First-principles data

rev-vdW-DF2 predicts that HI adsorbed on Ru(0001) precovered with 2.9 PF3 per nm² (1.02 nm² cell) has a net adsorbate charge (Bader partitioning of the electron density) of 0.22 e, an adsorption-induced work function change of -0.50 eV and a highest-frequency harmonic mode of the adsorbate of 1809 cm⁻¹.